{"formula": "AgRh₅Se₈", "sg": "F4̄3m, cubic", "xc": "PBEsol", "E_form [eV/atom]": -0.36}
{"formula": "NH₄At", "sg": "P4̄3m, cubic", "xc": "LDA", "remark": "doubtful: it includes the strain energy of another functional's geometry", "E_form [eV/atom]": -0.69}
{"formula": "Bi2As2Se4TeS", "sg": "P2/m", "xc": "MACE-MPA-0+D3(BJ) (machine-learned potential)", "E_form [eV/atom]": -0.23}
{"formula": "Ca₂ZnO₃", "sg": "Cmc2₁, orthorhombic", "xc": "r2SCAN+D3(BJ)", "E_form [eV/atom]": -2.63}
{"formula": "Sc8P4SeS3", "sg": "Fmm2", "xc": "PET-OMAD-S (machine-learned potential)", "E_form [eV/atom]": -1.81}
{"formula": "MnFe₆Pt₂Ni", "sg": "P4mm, tetragonal", "xc": "HSE06", "remark": "doubtful", "E_form [eV/atom]": -0.21}
{"formula": "Ta3VPt4", "sg": "Fmm2", "xc": "MS0", "remark": "doubtful: it includes the strain energy of another functional's geometry", "E_form [eV/atom]": -0.75}
{"formula": "PdPt₂Si₂", "sg": "P4/mbm, tetragonal", "xc": "PBEsol", "E_form [eV/atom]": -0.56}
{"formula": "NiCu₂Zn₃", "sg": "P3̄m1, trigonal", "xc": "PET-OMat-S (machine-learned potential)", "E_form [eV/atom]": -0.14}
{"formula": "Zr₂TiRe₈Al", "sg": "P3m1, trigonal", "xc": "LDA", "remark": "doubtful: it includes the strain energy of another functional's geometry", "E_form [eV/atom]": -0.21}
{"formula": "Nb₈NiPt₃", "sg": "C2/m, monoclinic", "xc": "HSE06", "E_form [eV/atom]": -0.41}
{"formula": "Fe₂Se₂S", "sg": "C2, monoclinic", "xc": "SevenNet-0 (machine-learned potential)", "remark": "doubtful: it relaxed to a cell whose proportions differ from the given one's by over 8%", "E_form [eV/atom]": -0.31}
{"formula": "HfVGe", "sg": "P4/nmm, tetragonal", "xc": "HSE06", "remark": "doubtful: it includes the strain energy of another functional's geometry", "E_form [eV/atom]": -0.75}
{"formula": "Ti₂Mo₃Si₄", "sg": "P2₁/c, monoclinic", "xc": "mBEEF", "remark": "doubtful: it includes the strain energy of another functional's geometry", "E_form [eV/atom]": -0.49}
{"formula": "HfMn₂P₂", "sg": "I4/mmm, tetragonal", "xc": "TM", "remark": "doubtful: it includes the strain energy of another functional's geometry", "E_form [eV/atom]": -0.87}
{"formula": "Ti₄CuAg₅", "sg": "Amm2, orthorhombic", "xc": "HSE06", "E_form [eV/atom]": 0.10}
{"formula": "MgPt₂Si₂", "sg": "C2/m, monoclinic", "xc": "r2SCAN+SOC", "remark": "doubtful: it includes the strain energy of another functional's geometry", "E_form [eV/atom]": -0.71}
{"formula": "Mo2S2TeSe", "sg": "Imm2", "xc": "MS1", "remark": "doubtful: it includes the strain energy of another functional's geometry", "E_form [eV/atom]": -0.51}
{"formula": "HCoOCl", "sg": "P6₃mc, hexagonal", "xc": "HSE06", "E_form [eV/atom]": -1.30}
{"formula": "CaSnZnCdO4", "sg": "Pm", "xc": "LDA", "E_form [eV/atom]": -1.90}
{"formula": "RbGaSbH", "sg": "P3m1, trigonal", "xc": "r2SCAN", "E_form [eV/atom]": -0.43}
{"formula": "Cs₃GaP₂", "sg": "P2₁/c, monoclinic", "xc": "AM05", "remark": "doubtful: it includes the strain energy of another functional's geometry", "E_form [eV/atom]": -0.40}
{"formula": "Cs₂KRbTe₂Se₄", "sg": "Cm, monoclinic", "xc": "optPBE-vdW", "E_form [eV/atom]": -0.91}
{"formula": "RbLi₂AsCl₆", "sg": "R3̄, rhombohedral", "xc": "MS-B86bl", "remark": "doubtful: it includes the strain energy of another functional's geometry", "E_form [eV/atom]": -1.36}
{"formula": "Pd₂Bi", "sg": "P6̄2m, hexagonal", "xc": "HSE06", "remark": "doubtful: it includes the strain energy of another functional's geometry", "E_form [eV/atom]": -0.41}
{"formula": "MgZn₂S₃", "sg": "Imm2, orthorhombic", "xc": "r2SCAN", "E_form [eV/atom]": -1.20}
{"formula": "Ni₈Cu", "sg": "I4/mmm, tetragonal", "xc": "SOGGA", "remark": "doubtful: it includes the strain energy of another functional's geometry", "E_form [eV/atom]": 0.03}
{"formula": "MnIrCl₆", "sg": "C2, monoclinic", "case": "two-dimensional (2D) nanosheet, 1 ML", "xc": "rev-vdW-DF2", "E_form [eV/atom]": -0.81}
{"formula": "PdFe₄Pt₂", "sg": "Cm, monoclinic", "xc": "PBEsol", "E_form [eV/atom]": -0.08}
{"formula": "La₃AlO", "sg": "Cmcm, orthorhombic", "xc": "SevenNet-l3i5 (machine-learned potential)", "E_form [eV/atom]": -1.32}
{"formula": "CaMg₅AlIn", "sg": "C2/c, monoclinic", "xc": "AM05", "remark": "doubtful: it includes the strain energy of another functional's geometry", "E_form [eV/atom]": -0.10}
{"formula": "CsTlF2", "sg": "C2/m", "xc": "r2SCAN+D4", "remark": "doubtful: it includes the strain energy of another functional's geometry", "E_form [eV/atom]": -2.39}